Q: What does r²SCAN give for orthorhombic Ir2AuZn4 (space group Cmmm, orthorhombic)?
A: The N(E) within ~0.2 eV of EF is 0.250 states/eV per atom.